amorphous InGaZnO4 cooled from the melt at 3 K/ps, O atom (bonded to 3 In and 1 Zn; 2.85 Å from the defect) at an O vacancy holding one H (charge +1; as H on metal; the missing O was bonded to 3 In; nearest metals In at 2.1 Å, In at 2.1 Å, In at 2.2 Å, Zn at 2.9 Å and Ga at 3.4 Å) by HSE06 on r2SCAN geometries (remark: such values missed their lab check; a learned potential made the glass) -> ¹⁷O NMR quadrupolar coupling parameter C_Q -3.18 MHz